crystal & symmetry & case & method & density of states within about 0.2 eV of the Fermi energy [states/eV per atom] \\
\hline
RuCoNiSi$_6$ & P3m1, no. 156 & at 4.5 GPa & r2SCAN & 0.299 \\